DFT results

DFT (PBEsol) predicts that Hf$_{12}$ZrN$_{7}$ (R-3) has a net spin moment of 0.00 μB per atom.
r²SCAN+rVV10 gives Ga$_{2}$SiS (I-42d) a shear modulus of 41 GPa and an elastic modulus (E) of 103 GPa.
HSE06 hybrid DFT gives NbNiP (Pnma) a calculated band gap of 0.00 eV.
HSE06 hybrid DFT predicts that hexagonal YInO$_{3}$ (P6$_{3}$cm) has a net spin moment of 0.00 μB per atom.
r2SCAN meta-GGA predicts that K$_{2}$Mo$_{9}$Se$_{9}$ (P6$_{3}$/m) has a compression modulus of 27 GPa.
r2SCAN meta-GGA gives the $\mathrm{Be_{i}}$ defect in Hf$_{7}$SiO$_{16}$ (P1) (remark: with the framework broken) an E$_{b}$ of one added Be atom of -1.64 eV.
r²SCAN+rVV10 gives MgIn$_{2}$N$_{2}$ (R-3m) a net spin moment of 0.00 μB per atom.
r2SCAN meta-GGA gives Hf$_{5}$Si$_{3}$ (P6$_{3}$/mcm) an E$_{surf}$ for the lowest-energy termination of the most easily formed face of 1.73 J m-2 and a Φ (lowest-energy face, lowest-energy termination) of 4.15 eV.
r2SCAN meta-GGA predicts that the (11-2) Ho$_{2}$Al$_{3}$Si$_{2}$ surface (C2/m) has a γ$_{surf}$ of 1.15 J m-2.
r2SCAN meta-GGA gives Cu2ZnSnS4 (Pmn21) a net spin moment of 0.00 μB per atom.
r²SCAN+rVV10 gives the (10-1) TlSb$_{15}$Br$_{48}$ surface (Cm) a γ$_{surf}$ of 0.16 J m-2.
r²SCAN+rVV10 predicts that AgHgS (C2/m) has a mass density of 8.18 g/cc, a decomposition energy (negative if stable) of 24 meV atom⁻¹ and a cohesive energy (E$_{coh}$) of 2.47 eV atom⁻¹.